Computed values

BeAg2I4 [I-42m], (101) surface, 16.7 Å film by LDA (remark: doubtful: it includes the strain energy of another functional's geometry) → surface energy 0.14 J/m2